compound  space group  system  method  remark  result
Ga-Zn-O in the amorphous phase (Ga:Zn at. ratio 1:1)  -  O atom (bonded to 1 Ga and 2 Zn; 2.44 Å from the defect) at interstitial H (charge +1; as a hydroxyl; nearest metals Zn at 2.4 Å, Zn at 2.4 Å, Zn at 2.5 Å, Ga at 2.6 Å and Ga at 2.7 Å)  LAK on r2SCAN geometries  such values missed their lab check; a learned potential made the glass; includes a lasting rearrangement of the glass; the sign means little, as η is near 1  ¹⁷O QCC (C_Q) -4.78 MHz
Cu  #225  B-N interstitial pair, pair at 1.44 Å in a cell of 108 lattice sites, bridged by 2 host atoms, 6 Cu in the first shell of B, 6 in that of N  RPBE on rescaled r2SCAN geometries  not checked against measurements; the lone B has another site of nearly the same energy  binding energy (positive for attraction) 0.377 eV
gaseous InEt2  -  name: diethylindium  binary-encounter-Bethe (BEB) theory on Hartree-Fock orbitals with an ωB97M-V threshold  not checked against measurements  total EI cross section (8 eV) 0.316 Å²; total EI cross section (10 eV) 0.929 Å²; total EI cross section (12 eV) 1.64 Å²; total EI cross section (15 eV) 3.19 Å²; total EI cross section (20 eV) 6.64 Å²; total EI cross section (30 eV) 11.4 Å²
7 at.% F-doped silica glass (SiOF) modeled as Si36F8O68  -  reaction Si-F + HCl → Si-Cl + HF of one molecule with one Si-F bond, attack at Si with bonds of 1.58 Å to F and 1.61, 1.61 and 1.61 Å to O, leaving F attached to 1 Si, at one 1.58 Å bond selected for a low-energy TS  transition-state theory on r2SCAN+rVV10  not checked against measurements; the glass is a bond-switching model; no tunnelling or back reaction  base-10 logarithm of the ZPE-inclusive rate prefactor in s⁻¹ at 25 °C 12.7; log10 rate coefficient (s⁻¹, molecule already at the bond, 400 °C) -1.6; log10 of the reaction rate per bond in s⁻¹ at 400 °C, in equilibrium with the gas at 1 bar -5.3; base-10 logarithm of the ZPE-inclusive rate prefactor in s⁻¹ at 400 °C 12.2; log10 rate coefficient (s⁻¹, molecule already at the bond, 900 °C) 4.1; log10 of the reaction rate per bond in s⁻¹ at 900 °C, in equilibrium with the gas at 1 bar -0.5
dissociative attachment process e + SnF2(NH2) → F⁻ + SnF(NH2) in the gas phase  -  -  B2GP-PLYP-D3(BJ)//ωB97X-D3(BJ)  not checked against measurements  thermochemical threshold at 0 K -0.52 eV
atomic Cl adsorbed on hydroxylated anatase TiO2(001), with 4.7 terminal OH per nm²  -  coverage 0.78 per nm²  r2SCAN+rVV10  the real surface's reconstruction is left out  surface preparation energy (distortion to the adsorption geometry) 0.16 eV; adsorbate-slab interaction energy, excluding deformation energies -0.83 eV; non-local van der Waals contribution to the adsorption energy -0.10 eV; adsorption-induced change in zero-point energy 0.02 eV; highest harmonic wavenumber of the adsorbate 167 cm⁻¹
Si  -  defect pair of interstitial F and a substitutional Pt dopant (F(i)–Pt(Si)), charge +1, Cs but nearly C3v symmetry, local vibrational mode: the only one found about its light atoms, mainly a stretch of Si-F  r2SCAN  further local modes may be missing  ²⁸Si→³⁰Si isotope shift of the harmonic frequency for one Si atom 1.63 Å from the defect's F -10.4 cm⁻¹
clean (10-10)-oriented GaN surface  -  F atom (bonded to Ga of the surface) of reacted HF (split into F (on Ga) and H (on N)), at a coverage of 1.01/nm²  r2SCAN ΔSCF on r2SCAN+rVV10 geometries  not checked against measurements; other products may be lower  F 1s binding energy minus that of F bonded to H in gaseous HF -5.64 eV; initial-state contribution to the F 1s core-level shift relative to F bonded to H in gas-phase HF -2.02 eV; final-state component ΔE_final of the F 1s shift from F bonded to H in HF gas -3.62 eV
low quartz (SiO2)  -  defect pair of a N substitutional on O and a Ga substitutional on Si (N(O)–Ga(Si)), charge -1, C1 symmetry, local vibrational mode: the only one, mainly a stretch of Si-N, in a phonon gap  r2SCAN  -  fraction of the mode's kinetic energy localized on the defect's N atom 0.66; fraction of the mode's kinetic energy on a Si atom 1.69 Å from the defect's N atom 0.26; tilt of the defect N atom's oscillation direction away from the c-axis 65 °
clean (-111)-oriented slab of monoclinic HfO2  -  ligand transfer O* + Hacac → O-H* + acac*, which hands acac to a top Hf atom (originally bonded to 6 O), cell area 1.31 nm²  ωB97M-V//r2SCAN+rVV10  not checked against measurements  adsorption energy of the unreacted molecule (negative = exothermic) -1.86 eV; reaction energy relative to the separated reactants -2.80 eV; reaction energy (from the separated reactants to the product, in the surface's lowest form found) -3.03 eV
Si substituting for Ni at the metastable form of the coincidence interface of Si-terminated NiSi2(111) with N-terminated TiN(111)  -  TiN strained -2.8% and -2.8% to fit a 7:12 surface-cell match at 10.9°, antisite density one per 0.88 nm²  RPBE  not checked against measurements; an idealized interface, with no sites tried inside the TiN; the clean interface may be only metastable  energy change on moving the solute from a substitutional site in bulk NiSi2 to the most stable segregation site -1.94 eV
solid Al(C19H36N3)Cl2 (C19H36N3 has SMILES CC(C)N(C(=NC1CCCCC1)[N-]C1CCCCC1)C(C)C)  -  molecular crystal, space group C2/c, Z = 2 in the primitive cell  rev-vdW-DF2  -  average Al-Cl bond distance 2.148 angstrom; average Al-N bond distance 1.882 angstrom; nearest C–H distance between neighboring molecules 2.74 angstrom; nearest Cl–H distance between neighboring molecules 2.84 angstrom; closest intermolecular H···H contact 2.28 angstrom
(-111)-oriented monoclinic ZrO2 after surface hydroxylation (4.5 × 10¹⁴ OH/cm² in bridging sites)  -  C atom (bonded to 2 H, C and S) of intact adsorbed EtSH, at a coverage of 0.75/nm²  r2SCAN on r2SCAN+rVV10 geometries  at best metastable, as a reacted form is lower  net Bader charge of the carbon atom in the ground state -0.04 e; C Bader charge (core-hole state, incl. hole charge) -1.08 e; screening electrons gained by the adsorbate with the core hole (Bader count, which overstates charge transfer) 0.14
reaction CH3C(CH2)CH2* → tmm* + H* on Mo/N-terminated β-Mo2N(001)  -  tmm: trimethylenemethane  r2SCAN+rVV10//rev-vdW-DF2  the same calculation in rev-vdW-DF2 missed its lab check  barrier height from the adsorbed reactant to the transition state 0.35 eV
tetragonal (P42/nmc) ZrO2 with B on 6.25% of the cation sites and compensating vacancies on 1.56% of the O sites  -  stress-free, one quasi-random Zr30B2O63 cell  HSE06 on r2SCAN+rVV10 geometries  not checked against measurements; the tetragonal cell is distorted, and is tetragonal only on average  highest occupied level relative to that of the polar Pca2_1 phase, aligned at the anions 0.01 eV; lowest unoccupied level relative to that of the polar Pca21 phase, aligned at the anions 0.15 eV
*PF3 → *PF2 + *F on the Al/Ni-terminated NiAl(110) facet  -  -  harmonic transition-state theory on RPBE//rev-vdW-DF2  -  log10 of the forward rate constant in s⁻¹ at 200 °C 5.1; log10 of the forward rate constant in s⁻¹ at 300 °C 6.5; log10 of the forward rate constant in s⁻¹ at 400 °C 7.5; 300 °C reverse rate constant per site at unit coverages, log10(k/s⁻¹) 5.1; log10 of the reactive sticking probability at 300 °C -6.3